Calculated properties

With optB88-vdW, we obtain for the neutral Zn vacancy (V_Zn) in Zn2BiSbO6 (space group R-3, rhombohedral) (40-atom host supercell, chemical potentials taken from the elemental phases) (remark: doubtful: it includes the strain energy of another functional's geometry) a formation enthalpy of 4.41 eV.

With HSE06, we obtain for a neutral Cd-on-Pb antisite defect (Cd_Pb) (site 4 of 4) in Pb4CdSe2Te3 (space group Cm, monoclinic) (30-atom host supercell, chemical potentials taken from the elemental phases) a formation enthalpy of 0.17 eV.

Calculations on the neutral Au vacancy (V_Au) (site 3 of 3) in TaAu5 (space group P4/mmm, tetragonal) (supercell of 24 atoms, under gold-rich conditions) with r²SCAN-L (remark: doubtful: it includes the strain energy of another functional's geometry) yield a formation enthalpy of 1.42 eV.

Calculations on the neutral Sr vacancy (V_Sr) in Sr2Cu4GeAs3 (space group P-4m2, tetragonal) (30-atom host supercell, chemical potentials taken from the elemental phases) with MACE-MPA-0 (machine-learned potential) yield a formation enthalpy of 3.27 eV.

With SOGGA, we obtain for neutral N at an interstitial site (N_i) in KCr4O8 (space group I4/m, tetragonal) (26-atom host supercell, chemical potentials taken from the elemental phases) (remark: doubtful: it includes the strain energy of another functional's geometry) a formation enthalpy of 3.15 eV.

Calculations on a neutral Ga-on-In antisite defect (Ga_In) in InGa3P3Sb (space group Pm, monoclinic) (32-atom host supercell, chemical potentials taken from the elemental phases) with r²SCAN yield a formation enthalpy of -0.39 eV.

Calculations on a neutral Se-on-Te antisite defect (Se_Te) (site 1 of 2) in Hf5S5Se3Te2 (space group Cm, monoclinic) (30-atom host supercell, chemical potentials taken from the elemental phases) with optB88-vdW (remark: doubtful: it includes the strain energy of another functional's geometry) yield a formation enthalpy of -0.96 eV.

With MS-B86bl, we obtain for the neutral Pb vacancy (V_Pb) (site 1 of 4) in Pb4Cd3S5Te2 (space group P1, triclinic) (28-atom host supercell, chemical potentials taken from the elemental phases) (remark: doubtful: it includes the strain energy of another functional's geometry) a formation enthalpy of 1.46 eV.

With BEEF-vdW, we obtain for the neutral Al vacancy (V_Al) (site 2 of 6) in ordered Ta0.25Nb0.75Al3 (space group P2/m, monoclinic) (32-atom host supercell, chemical potentials taken from the elemental phases) (remark: doubtful: it includes the strain energy of another functional's geometry) a formation enthalpy of 2.79 eV.

With PBEsol, we obtain for neutral H at an interstitial site (H_i) in antifluorite Li2S (supercell of 48 atoms, under sulfur-rich conditions) a formation enthalpy of 1.94 eV.

With PBEsol, we obtain for the neutral In vacancy (V_In) (site 3 of 3) in SrPd6In6 (space group C2/m, monoclinic) (26-atom host supercell, chemical potentials taken from the elemental phases) a formation enthalpy of 1.92 eV.

Calculations on a neutral Nb-on-Ta antisite defect (Nb_Ta) in ordered Ta0.2Nb0.8Mo (space group P4/mmm, tetragonal) (40-atom host supercell, chemical potentials taken from the elemental phases) with r²SCAN+SOC yield a formation enthalpy of 0.15 eV.

With r²SCAN, we obtain for a neutral Ru vacancy in RuCl2Br (space group Cc) (32-atom cell, from the pure elements) (remark: doubtful: it includes the strain energy of another functional's geometry) a formation enthalpy of 2.21 eV.

Calculations on neutral N at an interstitial site (N_i) in La2ScTe2S2 (space group I4/mmm, tetragonal) (35-atom host supercell, chemical potentials taken from the elemental phases) with PBEsol yield a formation enthalpy of -1.69 eV.

With PBEsol, we obtain for the neutral As vacancy (V_As) in KAs4O6Br (space group P6/mmm, hexagonal) (36-atom host supercell, chemical potentials taken from the elemental phases) (remark: doubtful: the cell isn't fully relaxed) a formation enthalpy of 6.13 eV.

With PBEsol, we obtain for a neutral Pt vacancy (site 3 of 4) in MoPt9Cu2 (space group P4/mmm) (48-atom cell, from the pure elements) a formation enthalpy of 1.71 eV.

With r²SCAN+SOC, we obtain for a neutral Nb-on-Zr antisite defect (Nb_Zr) in Zr2Nb2C3 (space group R-3m, rhombohedral) (28-atom host supercell, chemical potentials taken from the elemental phases) a formation enthalpy of 0.34 eV.

With r²SCAN+rVV10, we obtain for a neutral Ni vacancy (site 1 of 3) in La2Ni4GeSi3 (space group P-4m2) (30-atom cell, from the pure elements) a formation enthalpy of 1.61 eV.

With revTPSS, we obtain for a neutral Ga-on-Mg antisite defect (Ga_Mg) (next to 8 Au, 2 Ga and 4 Mg) in Mg5Au6Ga (space group C2/m, monoclinic) (24-atom host supercell, chemical potentials taken from the elemental phases) (remark: doubtful: it includes the strain energy of another functional's geometry) a formation enthalpy of 0.79 eV.

Calculations on the neutral C vacancy (V_C) (next to 5 Nb and 1 Ti) in TiNb4TaC6 (space group P1, triclinic) (36-atom host supercell, chemical potentials taken from the elemental phases) with HSE06 (remark: doubtful: it includes the strain energy of another functional's geometry) yield a formation enthalpy of 0.07 eV.

Calculations on a neutral Sc-on-Sr antisite (site 2 of 2) in Sr3ScTa2O9 (space group P-3m1) (30-atom cell, from the pure elements) with BEEF-vdW (remark: doubtful: it includes the strain energy of another functional's geometry) yield a formation enthalpy of 2.40 eV.

With PET-OMAD-S (machine-learned potential), we obtain for a neutral Te vacancy (next to 2 In) in In2Ga2STe5 (space group Cm) (30-atom cell, from the pure elements) a formation enthalpy of 0.68 eV.

Calculations on a neutral Pt-on-La antisite defect (Pt_La) in LaPt4Zn2Al (space group R-3m, rhombohedral) (32-atom host supercell, chemical potentials taken from the elemental phases) with HSE06 (remark: doubtful: it includes the strain energy of another functional's geometry) yield a formation enthalpy of 4.00 eV.

With mBEEF, we obtain for a neutral Sn self-interstitial (Sn_i) in Sn2Ge2SSe7 (space group P3m1, trigonal) (36-atom host supercell, chemical potentials taken from the elemental phases) (remark: doubtful: it includes the strain energy of another functional's geometry) a formation enthalpy of 1.12 eV.